Simulation summary

## SiO2 on 4H-SiC(11-20), Si atom (bonded to 3 C at 1.80 to 1.81 Å; 1.9 Å from the defect's centre; 1.0 Å into the 4H-SiC from the interface) at an O vacancy (charge +2; 0.6 Å into the amorphous SiO2 from the interface) in a stack
DFT-HSE06 results
remark: one small model of the interface
ground-state intrinsic atomic orbital charge q_IAO of Si: 1.17 e